Computed values

Ti2CuAl3 intermetallic [R-3m] (+0.75% biaxial strain in the (11-20) plane) was studied in r²SCAN, where its average volume per atom equals 15.3 Å3/atom.